Computed values

clean (110) surface of tungsten, reaction Hf(MeCp)2Me2 → Hf(MeCp)Me2* + MeCp* (Hf(MeCp)2Me2 = dimethylbis(methylcyclopentadienyl)hafnium) at a full inhibitor layer of bis(dimethylamino)dimethylsilane (bound by SiMe2(NMe2)2 → SiC4H12N* + C2H6N*; 1.3 per nm²), 1.48 nm² slab cell, gas phase at 10 Pa / transition-state theory on r2SCAN+rVV10 (remark: not checked against measurements; from a constrained structure, not a true saddle; the inhibitors move aside, over an unknown barrier; with estimated vibrations) / log10 of the attempt frequency for reaction from the adsorbed state in s⁻¹ at 250 °C 11.3 / log10 of the surface reaction rate constant relative to the adsorbed state, k in s⁻¹, T = 250 °C -30.0
bare TiN(100), reaction Y(MeCp)3 → Y(MeCp)2* + MeCp* (Y(MeCp)3 = tris(methylcyclopentadienyl)yttrium), 1.16 nm² cell, gas at 10 Pa / transition-state theory on r2SCAN+rVV10 (remark: this method missed its lab check on sticking probabilities; a higher saddle may lie on the way; crowded by its periodic images; the path was followed in a higher electronic state) / log10 of the attempt frequency for reaction from the adsorbed state in s⁻¹ at 250 °C 11.7
amorphous HfO<sub>2</sub> with 6.7 OH/nm², reaction O-[C8H11O2Si]* + HfCp(NMe2)3 → O-Hf(C5H5)(NMe2)2* + [C8H11O2Si]NMe2* (HfCp(NMe2)3 = (cyclopentadienyl)tris(dimethylamido)hafnium) at a full inhibitor layer of trimethoxy(phenyl)silane (bound by SiPh(OMe)3 + H* → SiC8H11O2* + CH4O; 2.5 per nm²), less one molecule per cell,, 1.19 nm² slab cell, gas phase at 10 Pa / transition-state theory on r2SCAN+rVV10 (remark: not checked against measurements; an unconfirmed saddle; one patch of a glass that a learned potential made; other bonds change too; the reference layer relaxed to a lower form; with estimated vibrations) / log10 of the attempt frequency for reaction from the adsorbed state in s⁻¹ at 250 °C 10.7 / log10 of the surface reaction rate constant relative to the adsorbed state, k in s⁻¹, T = 250 °C -8.9